KSnAsS5 (space group Pbam) / r2SCAN+rVV10 / electron density of states mass 2.9 m_e / effective density of conduction states at 300 K 1.3e+20 per cm³ / distance to the next conduction band 0.00 eV / hole mass 2.6 m_e / hole density of states mass 3.7 m_e / effective density of valence states at 300 K 1.8e+20 per cm³
CuBO2 (space group I-42d) / r2SCAN / electron density of states mass 0.54 m_e / effective density of conduction states at 300 K 9.8e+18 per cm³ / distance to the next conduction band 3.24 eV / hole mass 9.3 m_e / hole density of states mass 22 m_e / effective density of valence states at 300 K 2.6e+21 per cm³
FrAg2AuS2 (space group C2/m) / r2SCAN+rVV10 / electron density of states mass 0.88 m_e / effective density of conduction states at 300 K 2.1e+19 per cm³ / distance to the next conduction band 0.60 eV / hole mass 0.59 m_e / hole density of states mass 0.63 m_e / effective density of valence states at 300 K 1.2e+19 per cm³
Mg8ZnN6 (space group P63/mcm) / r2SCAN / electron density of states mass 0.20 m_e / effective density of conduction states at 300 K 2.2e+18 per cm³ / distance to the next conduction band 1.88 eV / hole mass 1.9 m_e / hole density of states mass 5.4 m_e / effective density of valence states at 300 K 3.1e+20 per cm³
Ca7SeCl12 (space group R-3) / r2SCAN+rVV10 / electron density of states mass 2.3 m_e / effective density of conduction states at 300 K 8.9e+19 per cm³ / distance to the next conduction band 0.22 eV / hole mass 4.6 m_e / hole density of states mass 11 m_e / effective density of valence states at 300 K 8.9e+20 per cm³
NaCoZr2F11 (space group C2/m) / r2SCAN+U / electron density of states mass 12 m_e / effective density of conduction states at 300 K 1.1e+21 per cm³ / distance to the next conduction band of its spin 0.56 eV / hole density of states mass 32 m_e / effective density of valence states at 300 K 4.6e+21 per cm³ / distance to the next valence band of its spin 0.00 eV
SrCuP2O7 (space group P21/c) / r2SCAN / electron density of states mass 21 m_e / effective density of conduction states at 300 K 2.5e+21 per cm³ / distance to the next conduction band of its spin 0.04 eV / hole mass 6.0 m_e / hole density of states mass 7.6 m_e / effective density of valence states at 300 K 5.3e+20 per cm³
C14H14BrNO4 (space group P21) / r2SCAN+rVV10 / electron density of states mass 12 m_e / effective density of conduction states at 300 K 1.1e+21 per cm³ / distance to the next conduction band 0.00 eV / hole density of states mass 22 m_e / effective density of valence states at 300 K 2.6e+21 per cm³ / distance to the next valence band 0.00 eV
FrMoBr6 (space group C2/c) / r2SCAN+U+rVV10 / electron density of states mass 1.2 m_e / effective density of conduction states at 300 K 3.1e+19 per cm³ / distance to the next conduction band of its spin 0.00 eV / distance to the conduction bottom of the other spin 1.42 eV / hole mass 2.6 m_e / hole density of states mass 1.7 m_e
LiLa4NiO8 (space group Cmmm) / r2SCAN+U / electron density of states mass 17 m_e / effective density of conduction states at 300 K 1.7e+21 per cm³ / distance to the next conduction band of its spin 0.48 eV / hole mass 4.0 m_e / hole density of states mass 6.4 m_e / effective density of valence states at 300 K 4e+20 per cm³
C11H10BrN3O (space group P-1) / r2SCAN+rVV10 / electron density of states mass 8.4 m_e / effective density of conduction states at 300 K 6.1e+20 per cm³ / distance to the next conduction band 0.05 eV / hole mass 23 m_e / hole density of states mass 13 m_e / effective density of valence states at 300 K 1.2e+21 per cm³
K2ZnPb (space group Cmcm) / r2SCAN / electron density of states mass 0.85 m_e / effective density of conduction states at 300 K 2e+19 per cm³ / distance to the next conduction band 0.15 eV / hole mass 0.82 m_e / hole density of states mass 0.91 m_e / effective density of valence states at 300 K 2.2e+19 per cm³
FrV(SO4)2 (space group P-3) / r2SCAN+U / electron density of states mass 3.8 m_e / effective density of conduction states at 300 K 1.9e+20 per cm³ / distance to the next conduction band of its spin 2.04 eV / distance to the conduction bottom of the other spin 1.29 eV / hole mass 5.6 m_e / hole density of states mass 8.0 m_e
SrCdCoF6 (space group P-31c) / r2SCAN+U / electron density of states mass 0.38 m_e / effective density of conduction states at 300 K 5.8e+18 per cm³ / distance to the next conduction band of its spin 0.53 eV / distance to the conduction bottom of the other spin 0.07 eV / hole density of states mass 30 m_e / effective density of valence states at 300 K 4e+21 per cm³
KTlTeSe4 (space group Cm) / r2SCAN+rVV10 / electron density of states mass 0.64 m_e / effective density of conduction states at 300 K 1.3e+19 per cm³ / distance to the next conduction band 0.92 eV / hole mass 0.73 m_e / hole density of states mass 2.2 m_e / effective density of valence states at 300 K 8.4e+19 per cm³
ordered Rb0.5Na0.5YCl4 (space group P2/m) / r2SCAN+rVV10 / electron density of states mass 4.6 m_e / effective density of conduction states at 300 K 2.4e+20 per cm³ / distance to the next conduction band 0.53 eV / hole mass 7.6 m_e / hole density of states mass 11 m_e / effective density of valence states at 300 K 9.3e+20 per cm³